Calculated properties

Si: silicon with 2 Si removed, in charge state −1, structure 42d49c by PBEsol -> relative energy (starting structure = 0) -1.29 eV